Simulation summary

At the r2SCAN+rVV10 level, a bilayer of ZrSSe (S-Zr-Se from the bottom) on HfSe2 in AbC BcA stacking (sites lettered from the bottom, anions in capitals, strained to a common lattice) (remark: not checked against measurements) shows a valence band maximum at the Γ point with respect to the top-surface vacuum level of -5.993 eV, a layer-resolved VBM weight (layer 1, numbered bottom to top) of 99 %, a layer-resolved VBM weight (layer 2, numbered bottom to top) of 1 %, an E_CBM(M) − E_vac (top side) of -5.278 eV, a layer-resolved CBM weight (layer 1, numbered bottom to top) of 28 % and a layer-resolved CBM weight (layer 2, numbered bottom to top) of 72 %.
According to r2SCAN+rVV10, a bilayer of MoSiGeN4 (N-Si-N-Mo-N-Ge-N from the bottom) on MoSi2N4 in AbBcBbA BaAcAaB stacking (atomic planes listed from the bottom, A/B/C for anions, layers strained to share one in-plane unit cell) (remark: not checked against measurements) has a valence band maximum at the Γ point with respect to the top-surface vacuum level of -5.903 eV, a layer-resolved VBM weight (layer 1, numbered bottom to top) of 38 %, a layer-resolved VBM weight (layer 2, numbered bottom to top) of 62 %, an E_CBM(K) − E_vac (top side) of -4.259 eV, a layer-resolved CBM weight (layer 1, numbered bottom to top) of 0.00 % and a layer-resolved CBM weight (layer 2, numbered bottom to top) of 100 %.